r2SCAN with spin–orbit coupling run on LaCuOSe (space group P4/nmm, tetragonal) finished: conductivity-to-relaxation-time ratio (undoped, a direction, 900 K) = 0.00014 ×10¹⁸ per Ω m s, intrinsic electrical conductivity in the c direction divided by the relaxation time at 900 K = 1.4e-05 ×10¹⁸ per Ω m s
r2SCAN run on thortveitite-type Cd₂V₂O₇ finished: cV(298 K) = 0.475 J/(g K)
PBEsol on HSE06 bands with spin–orbit coupling run on B3 MgTe, electrons as charge carriers finished: high-energy cut-off of the phonon spectrum = 36 meV
r2SCAN+rVV10 run on IrTe₆Br₃ (space group R-3c, rhombohedral) finished: root-mean-square displacement of Ir along one axis at 0 K = 0.031 Å, root-mean-square displacement of Te along one axis at 0 K = 0.039 Å, root-mean-square displacement of Br along one axis at 0 K = 0.060 Å
r2SCAN with spin–orbit coupling run on Se₂S (space group P2₁, monoclinic), electrons as charge carriers finished: thermoelectric power (TEP) at room temperature with doping of 1e+18 per cubic centimetre = -580 μV K⁻¹, thermoelectric power (TEP) at room temperature with doping of 1e+19 per cubic centimetre = -385 μV K⁻¹, thermoelectric power (TEP) at room temperature with doping of 1e+20 per cubic centimetre = -214 μV K⁻¹, thermoelectric power (TEP) at room temperature with doping of 1e+21 per cubic centimetre = -85 μV K⁻¹
r2SCAN run on Nb5N6 (space group P63/mcm) finished: temperature coefficient of resistance (TCR) at room temperature = 0.42 % per K, volume resistivity at 77 K = 17 micro-ohm cm, lowest 8 nm nanowire resistivity among the three axes at room temperature = 150 micro-ohm cm, current-weighted carrier mean free path ℓ (300 K) = 1.4 nm, Drude relaxation time at room temperature = 4.0 fs, Wiedemann–Franz electronic thermal conductivity at room temperature = 4.7 W m-1 K-1
r2SCAN run on CaNb₂F₁₁ (space group Ibam, orthorhombic) (remark: has imaginary modes) finished: most imaginary phonon frequency = -38 cm^-1
r2SCAN run on Sr₂Nb₂O₇ (space group Cmcm, orthorhombic) (remark: has imaginary modes) finished: most imaginary phonon frequency = -84 cm^-1, phonon cutoff frequency = 885 cm^-1, highest long-wavelength LO phonon frequency ωLO = 859 cm^-1